Simulation summary

crystal	symmetry	case	theory	remark	result
C	Fd-3m	W on C's site, charge +2, W relaxed off the site, no free-carrier scattering, 1e20 defects/cm³	PBEsol (partly with r²SCAN force constants) + T-matrix and Boltzmann transport	the same calculation in r2SCAN missed its lab check on dopants that give free carriers; from a small supercell, whose images affect the defect strongly	mean phonon-defect scattering rate from the force-constant change alone (4 THz) 0.45 ns⁻¹; mean phonon-defect scattering rate from the force-constant change alone (6 THz) 2.3 ns⁻¹; mean phonon-defect scattering rate from the force-constant change alone (8 THz) 7.8 ns⁻¹; mean phonon-defect scattering rate from the force-constant change alone (12 THz) 60 ns⁻¹; mean phonon-defect scattering rate from the force-constant change alone (16 THz) 200 ns⁻¹; mean phonon-defect scattering rate from the force-constant change alone (24 THz) 160 ns⁻¹
single chromium adatom on a bare TiC(100) surface	-	-	transition-state theory on RPBE with r²SCAN+rVV10's prefactor	the same calculation in r2SCAN+rVV10 missed its lab check on barriers	rate per path of hopping in the easiest direction (25 °C) 1.5e+09 s⁻¹; rate per path of hopping in the easiest direction (100 °C) 5.1e+09 s⁻¹; rate per path of hopping in the easiest direction (250 °C) 2e+10 s⁻¹
W(110), with half a layer of O in threefold hollows (2×1)	-	band of the Hf-Cl stretch of Cl bonded to Hf (one mode per cell) at the reacting site after the step HfCl4 → HfCl3* + Cl*, 1.1 nm² cell	PBEsol	the product may have lower forms	mean length of the stretching bonds 2.328 Å
CO adsorbed on Rh(211) precovered with 9.4 CO per nm²	-	1.07 nm² cell	rev-vdW-DF2	this method missed its lab check on clean surfaces	adsorption energy (negative if bound) -1.58 eV; change in adsorption energy from the clean surface (positive if weaker) 0.59 eV
glassy In2O3	-	O atom (bonded to 4 In; 3.54 Å from the defect) at an O vacancy (charge 0; the missing O was bonded to 3 In; nearest metals In at 1.9 Å, In at 2.0 Å, In at 2.3 Å, In at 2.5 Å and In at 3.4 Å)	LAK on r²SCAN geometries	such values missed their lab check; a learned potential made the glass; it may ionize in a larger cell; includes a lasting rearrangement of the glass	quadrupole coupling C_Q of ¹⁷O 2.45 MHz
a-SiOCN (11 at.% H, Si40O40N18C10H14 supercell)	-	reaction Si-C + CH3OH → Si-OCH3 + H-C of one molecule with one Si-C bond, single site chosen for low TS energy, bond length: 1.91 Å, attacked Si coordination: 1 O + 3 C, leaving C coordination: 4 Si, angles to the bond at that C: 106°, 107°, 122°	transition-state theory on r²SCAN+rVV10	not checked against measurements; the glass is a bond-switching model; no tunnelling or back reaction	log10 of the prefactor in s⁻¹ (including the zero-point term, 900 °C) 12.1
*CH3OH → *CH3O + *H on PF3*-precovered Ir(111), 2.9 PF3* nm⁻²	-	surface cell area 1.03 nm²	rev-vdW-DF2	not checked against measurements	reaction energy (each species adsorbed separately) 0.22 eV
amorphous Zr2Al2O7	-	reaction Zr-O + NH3 → Zr-NH2 + H-O of one molecule with one Zr-O bond, at one 2.03 Å bond picked for a low transition state and for a low product, with the attacked Zr bonded to 7 O, and the leaving O to 1 Al and 2 Zr at angles of 104° and 129° to the bond	r²SCAN+rVV10	this method missed its lab check on reaction energies; a learned potential made the glass; other bonds change too; the search is unsure in glasses with a metal; the attacked bond doesn't fully break	reaction energy (from the free gas and the empty glass, negative if favourable) 0.57 eV
amorphous In-Ga-Zn-O (In:Ga:Zn = 1:2:1)	-	Zn atom (with a share of the trapped electrons; neighbours O at 1.97, 2.05 and 2.08 Å; nearest metal Ga at 2.48 Å; 2.02 Å from the defect) at an O vacancy (charge 0; the missing O was bonded to 2 Ga and 2 Zn; nearest metals Ga at 1.3 Å, Zn at 1.8 Å, Zn at 2.0 Å, Ga at 2.4 Å and Ga at 3.2 Å)	r2SCAN	not checked against measurements; a learned potential made the glass; includes a lasting rearrangement of the glass; with the core hole its sign may differ	initial-state Zn 1s binding-energy shift (relative to its element's mean in the defect-free film) 0.88 eV; initial-state Zn 1s binding-energy shift (relative to the same atom without the defect) 0.56 eV
fluorinated (-111) facet of m-HfO2 carrying 18.3 F per square nanometre	-	reaction Hf* + F* + Ga(NMe2)3(g) → Hf(NMe2)* + GaF(NMe2)2(g) at a top Hf atom (originally bonded to 6 F; already out on the surface, 6.3 Å from its lattice site), on a reconstructed surface, cell area 1.31 nm²	HSE06-D3(BJ)//r²SCAN+rVV10	not checked against measurements; includes a rearrangement of the surface; the surface has many rebuilt forms, and lower ones may exist; the surface is metastable, as it has a lower form	reaction energy of the ligand's uptake 0.12 eV
hydroxylated α-Al2O3(0001), with 15.3 bridging OH per nm²	-	Al atom (in a molecule with no bond to the surface; bonded to 3 C) of intact adsorbed Al2Me6, coverage 0.73 per nm²	HSE06 ΔSCF on r²SCAN+rVV10 geometries	its lab check passed, but had no case like this; partly dissociated, with a bond stretched by over 18%	core-level Al 2p3/2 binding-energy shift (relative to the substrate's own line) -0.63 eV
added Co atom in a-Ge2As3Se5	-	net charge +1, Fermi energy at midgap, cell average over ground-state sites	PBEsol on r²SCAN geometries	not checked against measurements; a learned potential made the glass; the guest binds to a flaw of the glass in some cells	solution energy (against bulk Co) 0.47 eV; solution energy (against a free Co atom) -5.35 eV
a-InGaO (In:Ga = 1:1)	-	O atom (bonded to 1 In and 2 Ga; 3.73 Å from the defect) at an O vacancy (charge 0; the missing O was bonded to 1 In and 2 Ga; nearest metals In at 1.5 Å, Ga at 1.8 Å, Ga at 2.5 Å, Ga at 3.0 Å and Ga at 3.6 Å)	LAK on r²SCAN geometries	such values missed their lab check; a learned potential made the glass	quadrupole coupling C_Q of ¹⁷O 4.22 MHz
Si(100)-(2×1), with one H on each dimer atom	-	etch step F2(g) → F (on a further Si and a further Si) + F (on the site's neighbour Si), with the surface's Si-Si parted (the first reaction of F2 near the Si-Si dimer bond of (*Si)2(*SiH)SiH; biaxially strained by -2%), 1.14 nm² cell	RPBE//r²SCAN+rVV10	not checked against measurements	reaction energy (from the separated reactants to the product) -5.02 eV
zinc monoxide (ZnO)	-	Na–Ga defect pair (Na_Zn–Ga_Zn), minimum-energy configuration at every charge state	HSE06	not checked against measurements	relaxation volume (charge 0) 4.4 Å³; slope of the formation energy with tensile biaxial strain in the (001) plane (charge 0) -61 meV/%; slope of the formation energy with tensile strain under uniaxial stress along [100] (charge 0, minimum over orientations) -24 meV/%; slope of the formation energy with tensile strain under uniaxial stress along [100] (charge 0, maximum over orientations) -13 meV/%
GaAlAs2 (P-4m2) at a substitutional Cd doping level of 1.4×10²¹/cm³ (12.5% of Al positions)	-	non-SOC calculation, ordered alloy host at its undoped r2SCAN lattice constants, periodic neutral impurity array	LAK on r²SCAN geometries	not checked against measurements	shift of the valence band edge on doping (aligned at the host's cores) 0.215 eV; spectral weight kept by the valence band edge 85 %; share of the valence band edge on Cd 5.7 %; shift of the conduction band edge on doping (aligned at the host's cores) 0.068 eV; spectral weight kept by the conduction band edge 97 %; share of the conduction band edge on Cd 0.5 %
amorphous InGaZnO4 with 6.9 OH per nm²	-	reaction O-H* + SnCl4 → O-SnCl3* + HCl (first ligand exchange), 1.16 nm² cell	RPBE//r²SCAN+rVV10	not checked against measurements; one patch of a glass that a learned potential made	adsorption energy before reaction (negative if bound) -0.15 eV
α-cristobalite SiO2(101) with 4.9 single silanols per nm²	-	band of the antisymmetric C-H stretch of CH3 bonded to Si (6 modes per cell) at the reacting site before the step O-SiMe3* + AlMe2(OiPr) → O-AlMe(OiPr)* + SiMe4 (earlier: SiMe3(NMe2) binds at O-H and loses NMe2 as HNMe2), 1.6 nm² cell	r²SCAN+rVV10	such values missed their lab check in r2SCAN+rVV10	harmonic wavenumber (intensity-weighted mean) 3094 cm-1; anharmonic wavenumber (Morse estimate) 2968 cm-1; harmonic wavenumber with D in place of H 2288 cm-1
β-Si3N4(10-10) with 4.5 NH2 and 4.5 NH per nm²	-	etch step (*N)SiF3 + HF(g) + HF(g) → *NH + HF(g) + SiF4(g) (HF breaking the last Si-N back bond, with a second HF as the proton's relay; once the site has reacted with 2 HF; the site also has a dative bond to *NH2), 1.32 nm² cell	RPBE//r²SCAN+rVV10	not checked against measurements	reaction energy (from the separated reactants to the separated products) -1.05 eV
wurtzite AlN	P63mc	Si on Al's site next to Ti on Al's site, in its lowest form at each charge	r2SCAN	not checked against measurements	lowest principal value of the elastic dipole (positive if it expands the crystal) (charge -1, Fermi level at the valence band top) -2.8 eV; middle principal value of the elastic dipole (positive if it expands the crystal) (charge -1, Fermi level at the valence band top) 11.1 eV; highest principal value of the elastic dipole (positive if it expands the crystal) (charge -1, Fermi level at the valence band top) 14.2 eV
amorphous In-Ga-Zn oxide (In:Ga:Zn = 2:1:3)	-	O atom (neighbours Zn at 1.87 Å (which has 3 O), Zn at 1.98 Å (4 O), Zn at 2.04 Å (4 O), Zn at 2.07 Å (5 O); 2.93 Å from the defect) at an O vacancy (charge +2; the missing O was bonded to 2 Ga and 1 Zn; nearest metals Ga at 1.4 Å, Zn at 2.2 Å, Ga at 2.5 Å, Zn at 2.7 Å and Zn at 2.8 Å), 1 eV broadening, energy scale calibrated to ZnO's measured peak	r²SCAN with a full core hole	such values missed their lab check; a learned potential made the glass; includes a lasting rearrangement of the glass	onset of the O K-edge absorption (where the cross-section reaches 0.25 Mb) 532.12 eV; centroid of the O K-edge absorption (over 528 to 548 eV) 538.64 eV; peak energy of the O K-edge absorption (1st of 3 peaks) 533.6 eV; peak energy of the O K-edge absorption (2nd of 3 peaks) 535.9 eV; peak energy of the O K-edge absorption (3rd of 3 peaks) 543.4 eV
a-InGaO (In:Ga = 1:5)	-	O atom (neighbours Ga at 1.85 Å (which has 4 O), Ga at 1.92 Å (5 O), Ga at 1.98 Å (5 O)), defect-free, melt-quenched sample 1, broadened by 1 eV, energy scale aligned to the experimental peak of ZnO	r²SCAN with half a core hole	not checked against measurements; a learned potential made the glass	peak cross-section of the O K-edge absorption (1st of 3 peaks) 1.12 Mb; peak cross-section of the O K-edge absorption (2nd of 3 peaks) 1.02 Mb; peak cross-section of the O K-edge absorption (3rd of 3 peaks) 0.82 Mb
niobium monophosphide (NbP)	#109	decohesion between adjacent (001) planes, NbAs-type lattice, fracture surfaces ending in Nb and P respectively, their top layers 1.91 Å apart in the bulk	r2SCAN	not checked against measurements; r2SCAN probably overstates the clean faces' magnetism	rigid work of separation (both faces together, unrelaxed) 4.81 J/m²; peak traction (in rigid separation) 33.1 GPa; opening at the peak traction 0.6 Å; rigid work of separation per broken bond 1.67 eV
Zn replacing Al near the interface of an amorphous Al2O3 layer on amorphous In3GaZn2O8	-	0.3 Å from interface 1 in a-Al2O3, coordinated by 4 O	HISS	one site in one model; shallow levels aren't counted	stable charge with the Fermi level at the VBM of amorphous In3GaZn2O8 1 e; stable charge with the Fermi level at the CBM of amorphous In3GaZn2O8 -1 e
zinc monosulfide (ZnS)	#216	substitutional O on the S site at the S-core 30° Shockley partial, Burgers vector 1/6⟨112⟩, line along ⟨110⟩, glide plane (111), core structure: glide set, unreconstructed, one defect per 15.2 Å of line	HSE06 on r²SCAN geometries	the same calculation in r2SCAN missed its lab check in Si	binding energy to the dislocation (positive if they attract, Fermi level 1.42 eV above the valence band) 0.71 eV; binding energy to the dislocation (positive if they attract, Fermi level 3.14 eV above the valence band) 0.71 eV
a-GaZnO (Ga:Zn = 2:1)	-	Ga atom (bonded to 4 O; to 5 O without the defect; 2.53 Å from the defect) at an O vacancy (charge 0; the missing O was bonded to 2 Ga and 2 Zn; nearest metals Zn at 1.6 Å, Zn at 1.6 Å, Ga at 1.9 Å, Ga at 2.5 Å and Ga at 3.5 Å)	HSE06 on r²SCAN geometries	such values missed their lab check; a learned potential made the glass	quadrupole coupling C_Q of ⁷¹Ga 24.5 MHz
magnesium monoxide (MgO)	-	Ni at the Mg position (Ni_Mg), charge 0, spin 1, about Oh symmetry	HSE06	-	net spin on all the Mg atoms 0.01 electrons; net spin on all the Ni atoms 1.72 electrons; net spin on all the O atoms 0.27 electrons
β-gallium sesquioxide	#12	Ce at the Ga position (Ce_Ga), octahedral Ga site, +1 charge state, free-carrier scattering neglected, defect concentration 1×10²⁰ cm⁻³	PBEsol (partly with r²SCAN force constants) + T-matrix and Boltzmann transport	the same calculation in r2SCAN missed its lab check on dopants that give free carriers; the defect's scattering is probably a little low	mean phonon-defect scattering rate from the force-constant change alone (1.5 THz) 7.7 ns⁻¹; mean phonon-defect scattering rate from the force-constant change alone (2 THz) 98 ns⁻¹; mean phonon-defect scattering rate from the force-constant change alone (3 THz) 79 ns⁻¹; mean phonon-defect scattering rate from the force-constant change alone (4 THz) 80 ns⁻¹; mean phonon-defect scattering rate from the force-constant change alone (6 THz) 76 ns⁻¹
4H-carborundum	-	Cl–Al defect pair (Cl_C–Al_Si), 4H polytype, charge +1, spin 1/2, on the hexagonal site of C and the hexagonal site of Si, about Cs symmetry, nucleus: Si with 4 C at 1.88 to 1.90 Å and 1 Si at 2.62 Å, 2.62 Å from the atom with the most spin, mean of 2 alike	HSE06	the isotropic part lacks core polarization	isotropic ²⁹Si hyperfine coupling a -25.9 MHz; axial ²⁹Si hyperfine coupling b (A∥ = a + 2b) -1.07 MHz
a-InGaO (In:Ga = 2:1)	-	O atom (bonded to 4 In; 3.03 Å from the defect) at interstitial H (charge -1; as a hydroxyl; nearest metals Ga at 2.4 Å, In at 2.5 Å, In at 2.6 Å, In at 2.6 Å and In at 2.9 Å)	r2SCAN	not checked against measurements; a learned potential made the glass; it may ionize in a larger cell; metals trap two of the electrons, and in HSE06 such forms are almost never as stable as charge +1; without the cell's charged background, about 0.2 eV higher per unit of positive charge; with the core hole its sign may differ	initial-state O 1s binding-energy shift (relative to its element's mean in the defect-free film) -0.02 eV; initial-state O 1s binding-energy shift (relative to the same atom without the defect) -0.02 eV
molecular O2 at an interstitial site in a-Ga-Zn-O (Ga:Zn atomic ratio 1:1)	-	adjacent to a void, where the 0 charge state is a spin-triplet O2 molecule with one O coordinated to Zn at 2.33 Å and the other to no cation	HISS	a learned potential made the glass; not checked against measurements, and a related check on crystals missed; one site in one model; includes a lasting rearrangement of the glass	effective correlation energy U 0.71 eV
the gas-phase dissociation Ir(iPr-amd)(C2H4)⁻ → Ir(C2H4)⁻ + iPr-amd	-	iPr-amd: N,N'-diisopropylacetamidinato	ωB97M-V//ωB97X-D3(BJ)	not checked against measurements; a ground state's spin is unsure; spin-contaminated	dissociation energy at 0 K 4.36 eV